First-principles data

orthorhombic Sr$_4$Pt$_3$Zn [Pmm2] by r²SCAN => interband ε2 (0.5 eV) 25, interband ε2 (0.75 eV) 22, interband ε2 (1 eV) 17, interband ε2 (1.25 eV) 13, interband ε2 (1.5 eV) 13, interband ε2 (2 eV) 14
tetragonal Li$_2$CeCoO$_4$ [I$\bar{4}$2m] by r²SCAN+U => electrons per atom (filled shells, Ce 5d) 1.6, band centre from the valence band top (filled shells, Ce 5d) -3.35 eV, electrons per atom (filled shells, Ce 4f) 0.9, band centre from the valence band top (filled shells, Ce 4f) -1.79 eV, electrons per atom (filled shells, Co 3d) 7.2, band centre from the valence band top (filled shells, Co 3d) -2.69 eV
monoclinic Cs$_2$CeSm$_2$S$_6$ [C2/m] by r²SCAN+rVV10 => electrons per atom (filled shells, S 3p) 4.8, band centre from the valence band top (filled shells, S 3p) -1.15 eV
cubic Y$_2$Rh$_2$O$_7$ [Fd$\bar{3}$m] by r²SCAN => plasma frequency 1.50 eV, rms Fermi velocity 1.93 ×10⁵ m/s, resistivity times mean free path 43.9 ×10⁻¹⁶ Ω m², spin polarisation of current -100 %
rhombohedral GaTiV$_2$O$_6$ [R3] by r²SCAN+U => electrons per atom (filled shells, V 3d) 3.2, band centre from the valence band top (filled shells, V 3d) -2.15 eV, electrons per atom (filled shells, O 2p) 5.0, band centre from the valence band top (filled shells, O 2p) -5.14 eV
triclinic NaSeBr$_4$ [P$\bar{1}$] by r²SCAN+rVV10 shifted to the HSE06 gap => refractive index at 589 nm (along a) 0.41, refractive index at 589 nm (along c) 2.81, refractive index at 589 nm (perpendicular to the ac plane) 3.01
tetragonal CaRh$_2$GaSi [I4mm] by r²SCAN => nearest neighbours (Rh–Si) 2.34 Å, nearest neighbours (Rh–Ga) 2.47 Å, nearest neighbours (Ca–Ga) 3.19 Å
tetragonal RuIr$_6$Cu [P4/mmm] by r²SCAN => calculated band gap with spin-orbit coupling 0.00 eV
Eu2TiO5 [Pnma] by r²SCAN shifted to the HSE06 gap => onset of direct absorption at 1 per μm 3.46 eV, calculated onset above band gap 0.05 eV, onset of direct absorption at 10 per μm 3.70 eV, direct absorption at 589 nm 0.00 per μm, efficiency of an ideal solar cell 0.5 μm thick by direct absorption 1.4 %
karrooite (MgTi$_2$O$_5$) by r²SCAN => electrons per atom (filled shells, Ti 3d) 1.9, band centre from the valence band top (filled shells, Ti 3d) -2.94 eV, electrons per atom (filled shells, O 2p) 5.0, band centre from the valence band top (filled shells, O 2p) -2.09 eV
orthorhombic UTa$_3$O$_{10}$ [Fddd] by r²SCAN+U => magnetic moment 0.07 μB per atom
tetragonal V$_2$Co$_9$Al [P4/mmm] by r²SCAN => field gradient Vzz (V) 0.31 ×10²¹ V/m², field gradient's asymmetry (V) 0.00, quadrupole coupling size (V) 0.386 MHz, highest NQR line (V) 0.083 MHz, field gradient Vzz (Al) 0.17 ×10²¹ V/m², field gradient's asymmetry (Al) 0.00